{"compound": "crystalline ZnF2", "space_group": "P42/mnm", "system": "etch reaction ZnF2(s) + HI(g) → ZnFI(g) + HF(g)", "method": "HSE06-D3(BJ)//r2SCAN+rVV10", "remark": "only r2SCAN+rVV10 has a lab check's verdict", "overall energy of reaction per atom etched [eV]": 1.54}
{"compound": "gas-phase dissociative ionization e⁻ + SiH(OEt)2 → Si(OEt)2⁺ + H + 2 e⁻", "method": "PBE0-D3(BJ)//ωB97X-D3(BJ)", "remark": "not checked against measurements", "0 K thermochemical threshold energy [eV]": 9.94}
{"compound": "gas-phase reaction Zn(OMe)2 → ZnH(OMe) + HCHO", "method": "transition-state theory on CCSD(T)//PBE0-D3(BJ)", "remark": "not checked against measurements", "log10 of the high-pressure-limit rate constant in s⁻¹ at 200 °C": -4.5, "log10 of the high-pressure-limit rate constant in s⁻¹ at 300 °C": -1.4, "log10 of the high-pressure-limit rate constant in s⁻¹ at 400 °C": 0.7}
{"compound": "one Ni atom on free-standing graphene with a single C vacancy, at 2% biaxial tension", "method": "RPBE on r2SCAN+rVV10 geometries", "remark": "the same calculation in r2SCAN+rVV10 missed its lab check", "E_ads at the most favorable site, referenced to the isolated atom, positive for binding [eV]": 6.43, "transition-state energy for penetration relative to the free atom [eV]": -4.79, "energy relative to an adatom on the pristine sheet at its deepest site [eV]": -5.46, "energy relative to an adatom on the pristine sheet at the transition state for passing through [eV]": -3.81}
{"compound": "step in which adsorbed Ir(CH2CHCH2)2 and adsorbed H react to give adsorbed Ir(CH2CHCH2) and adsorbed CH3CHCH2 on Al/Ir-terminated IrAl(110)", "method": "harmonic transition-state theory on r2SCAN+rVV10//rev-vdW-DF2", "remark": "the same calculation in rev-vdW-DF2 missed its lab check on barriers; a bond is so stretched that an adsorbate may be little more than its pieces; the path may not begin at the reactant's pose", "base-10 logarithm of the per-site forward rate constant in s⁻¹ at 200 °C and unit coverages": 2.0, "base-10 logarithm of the per-site forward rate constant in s⁻¹ at 300 °C and unit coverages": 3.9, "base-10 logarithm of the per-site forward rate constant in s⁻¹ at 400 °C and unit coverages": 5.2}
{"compound": "monoclinic (P21/c) ZrO2 with Al on 12.5% and Si on 6.25% of cation sites and compensating vacancies on 3.12% of O sites", "system": "stress-free, one quasi-random Zr26Al4Si2O62 cell", "method": "r2SCAN+rVV10", "mean qB(Al) [e]": 2.59, "mean qB(Zr) [e]": 2.68, "mean qB(Si) [e]": 3.30, "mean qB(O) [e]": -1.40}
{"compound": "Σ3 (111)[1-10] symmetric tilt CSL boundary in CsCl-type NiAl with Ni substituted by Cu", "system": "one solute atom per 0.57 nm²", "method": "RPBE", "remark": "not checked against measurements", "E_seg,min (from a substitutional site in bulk NiAl, negative if bound) [eV]": -0.19}
{"compound": "Si(111), with one H on each top Si atom", "system": "band of the C-H stretch of CH2 bonded to C and N (the lower in wavenumber of 2 such; 3 modes per cell) at the reacting site after the step Si-H* + Hf(NEtMe)4 → Si-Hf(NEtMe)3* + HNEtMe, 1.2 nm² cell", "method": "DFT-PBEsol", "remark": "not checked against measurements; the product may have lower forms", "surface-normal component of the infrared intensity per cell [km/mol]": 110}
{"compound": "gas-phase dissociation AlCl2(OSiMe3)⁺ → AlCl(OSiMe3)⁺ (rearranged) + Cl", "method": "ωB97M-V//ωB97X-D3(BJ)", "remark": "not checked against measurements", "dissociation energy at 0 K [eV]": 2.38}
{"compound": "otherwise hydrogen-terminated Si(001) 2x1 surface", "system": "reaction AsH2* + H* → AsH* + H2(g) (elimination from an adsorbed fragment; the group's H leaves with the other site's H) at the two atoms of one dimer (Ge-AsH2 and Ge-H), 2.36 nm² cell", "method": "r2SCAN+rVV10", "remark": "not checked against measurements; a spin crossing wasn't calculated", "activation barrier [eV]": 1.80, "energetic span δE, max(Ej − Ei) with state j after state i, desorption included [eV]": 1.80}
{"compound": "gas-phase dissociative electron attachment e⁻ + ZnEt(OEt) → ZnEt + OEt⁻", "method": "r2SCAN-D4//ωB97X-D3(BJ)", "remark": "not checked against measurements", "0 K thermochemical threshold energy [eV]": 1.97}
{"compound": "clean wz-ZnO(10-10) surface", "system": "Hf atom (in C4H12HfN2; bonded to 2 N, and to 3 O of the surface) of the adsorbed product of the step Hf(NMe2)3* → Hf(NMe2)2* + NMe2* (earlier: Hf(NMe2)4 dissociates at its bond to NMe2), coverage 0.75 per nm²", "method": "r2SCAN ΔSCF on r2SCAN+rVV10 geometries", "remark": "not checked against measurements; the product may have lower forms; less sure for a transition metal in a compound", "XPS chemical shift of Hf 4f7/2 with respect to Hf bonded to 4 N in TDMAHf vapor [eV]": 1.37, "initial-state part of the Hf 4f7/2 shift (relative to Hf bonded to 4 N in gaseous Hf(NMe2)4) [eV]": 2.31, "final-state (screening) part of the Hf 4f7/2 shift (relative to Hf bonded to 4 N in gaseous Hf(NMe2)4) [eV]": -0.94}